First-principles data

[r²SCAN] Cu in Fm-3m, C migration by the interstitial mechanism, path: the lowest for long-range travel: activation barrier for hopping = 1.14 eV
[PBEsol on r²SCAN geometries] RuAl in Pm-3m, Li migration by the vacancy mechanism, on Al's site, paired with a vacancy of Al (remark: not checked against measurements; a structure wasn't relaxed in its final electronic state; an upper bound; activation energies built on it missed their lab check): Em (3D) = 3.20 eV, highest transition-state energy among the impurity hops, referenced to the ground-state impurity–vacancy complex = 2.85 eV